Calculated properties

Q: What does HSE06 on r²SCAN+rVV10 geometries give for monoclinic (P21/c) HfO2 with La on 6.25% of the cation sites, compensating vacancies on 1.56% of the O sites and uncompensated vacancies on 3.12% of the O sites (stress-free, one quasi-random Hf30La2O61 cell) (remark: not checked against measurements)?
A: The total energy difference with respect to the polar Pca2_1 polymorph is -37.6 meV per formula unit.

Q: What does LDA give for praseodymium-doped tetragonal Hf$_{0.5}$Zr$_{0.5}$O$_2$ (space group P42/nmc) with Pr on 6.25% of its cation sites and compensating vacancies on 1.56% of its O sites (no applied stress, one SQS realization with cell contents Hf$_{15}$Zr$_{15}$Pr$_2$O$_{63}$) (remark: the same calculation in r2SCAN+rVV10 missed its lab check; the tetragonal cell is distorted, and is tetragonal only on average)?
A: The total energy difference with respect to the polar Pca2_1 polymorph is 6.7 meV per formula unit.

Q: What does r²SCAN give for monoclinic (P21/c) HfO2 with Y on 6.25% of the cation sites and W on 3.12% of the cation sites (stress-free, one quasi-random Hf29Y2WO64 cell) (remark: not checked against measurements)?
A: The total energy difference with respect to the polar Pca2_1 polymorph is -52.3 meV per formula unit.

Task: estimate the LDA result for cation-anion co-doped m-ZrO$_2$ (P21/c), Y on 3.12% of cation sites, Cl on 1.56% of anion sites (no applied stress, one SQS realization with cell contents Zr$_{31}$YO$_{63}$Cl) (remark: not checked against measurements).
Answer: total energy difference with respect to the polar Pca2_1 polymorph -43.4 meV per formula unit

Q: What does r²SCAN+rVV10 give for praseodymium-doped tetragonal Hf$_{0.5}$Zr$_{0.5}$O$_2$ (space group P42/nmc) with Pr on 18.8% of its cation sites and compensating vacancies on 4.69% of its O sites (no applied stress, one SQS realization with cell contents Hf$_{13}$Zr$_{13}$Pr$_6$O$_{61}$) (remark: this method missed its lab check; the polar phase is strongly distorted; the tetragonal cell is distorted, and is tetragonal only on average; nearer to cubic than to tetragonal)?
A: The total energy difference with respect to the polar Pca2_1 polymorph is -54.6 meV per formula unit.

Q: What does GGA-PBEsol give for P21/c HfO$_2$ with 6.25% La on the cation sublattice, 1.56% compensating vacancies on the O sublattice and sequential dopant filling of adjacent (010) cation planes (indexed in the polar cell) (no applied stress or strain, modeled with a Hf$_{30}$La$_2$O$_{63}$ cell) (remark: not checked against measurements)?
A: The total energy difference with respect to the polar Pca2_1 polymorph is -37.4 meV per formula unit.

Task: estimate the GGA-PBEsol result for monoclinic (P21/c) Hf0.5Zr0.5O2 with Tm on 6.25% of the cation sites and compensating vacancies on 1.56% of the O sites (stress-free, one quasi-random Hf15Zr15Tm2O63 cell) (remark: not checked against measurements).
Answer: total energy difference with respect to the polar Pca2_1 polymorph -47.7 meV per formula unit

Task: estimate the r²SCAN result for antipolar o-ZrO$_2$ (Pbca) with 18.8% Ho cation substitution compensated by 4.69% vacancies on the O sublattice (no applied stress, one SQS realization with cell contents Zr$_{26}$Ho$_6$O$_{61}$) (remark: not checked against measurements; the polar phase is strongly distorted; a more distorted form of the stress-free polar phase is lower; the antipolar phase is strongly distorted; a more distorted form of the stress-free antipolar phase is lower).
Answer: total energy difference with respect to the polar Pca2_1 polymorph -8.8 meV per formula unit

Q: What does GGA-PBEsol give for tetragonal HfO$_2$ (P42/nmc) with anion-sublattice substitution of 3.12% N and 3.12% F (no applied stress or strain, modeled with a Hf$_{32}$O$_{60}$N$_2$F$_2$ cell) (remark: the same calculation in r2SCAN+rVV10 missed its lab check; the tetragonal cell is distorted, and is tetragonal only on average)?
A: The total energy difference with respect to the polar Pca2_1 polymorph is 59.6 meV per formula unit.

Q: What does HSE06 on r²SCAN+rVV10 geometries give for non-polar orthorhombic (Pbcn) Hf0.5Zr0.5O2 with N on 1.56% of the anion sites and F on 1.56% of the anion sites (no applied stress, one SQS realization with cell contents Hf$_{16}$Zr$_{16}$O$_{62}$NF) (remark: not checked against measurements)?
A: The total energy difference with respect to the polar Pca2_1 polymorph is 29.9 meV per formula unit.

Task: estimate the GGA-PBEsol result for Ba-doped orthorhombic Pbcn Hf$_{0.75}$Zr$_{0.25}$O$_2$ with 3.12% of cation sites doped and charge-compensating O vacancies on 1.56% of O sites (no applied stress, one SQS realization with cell contents Hf$_{23}$Zr$_8$BaO$_{63}$) (remark: not checked against measurements).
Answer: total energy difference with respect to the polar Pca2_1 polymorph 76.1 meV per formula unit

Q: What does r²SCAN give for HfO$_2$ with the monoclinic P21/c structure and dual cation substitution by Si (3.12%) and Sn (3.12%) (no applied stress, one SQS realization with cell contents Hf$_{30}$SiSnO$_{64}$) (remark: not checked against measurements)?
A: The total energy difference with respect to the polar Pca2_1 polymorph is -56.3 meV per formula unit.

Q: What does r²SCAN give for antipolar orthorhombic (Pbca) HfO$_2$ co-doped with 6.25 cat.% Mg and 6.25 cat.% W (no applied stress, one SQS realization with cell contents Hf$_{28}$Mg$_2$W$_2$O$_{64}$) (remark: not checked against measurements)?
A: The total energy difference with respect to the polar Pca2_1 polymorph is -8.4 meV per formula unit.

Task: estimate the r²SCAN result for non-polar orthorhombic (Pbcn) ZrO2 with Ba on 6.25% of the cation sites and Nb on 12.5% of the cation sites (stress-free, one quasi-random Zr26Nb4Ba2O64 cell) (remark: not checked against measurements).
Answer: total energy difference with respect to the polar Pca2_1 polymorph -11.6 meV per formula unit

Task: estimate the r²SCAN+rVV10 result for antipolar o-Hf$_{0.5}$Zr$_{0.5}$O$_2$ (Pbca) with 18.8% Cr cation substitution compensated by 4.69% vacancies on the O sublattice (no applied stress, one SQS realization with cell contents Hf$_{13}$Zr$_{13}$Cr$_6$O$_{61}$) (remark: not checked against measurements).
Answer: total energy difference with respect to the polar Pca2_1 polymorph 16.2 meV per formula unit

Task: estimate the LDA result for antipolar orthorhombic (Pbca) Hf0.75Zr0.25O2 with La on 12.5% of the cation sites and compensating vacancies on 3.12% of the O sites (stress-free, one quasi-random Hf21Zr7La4O62 cell) (remark: not checked against measurements).
Answer: total energy difference with respect to the polar Pca2_1 polymorph -5.7 meV per formula unit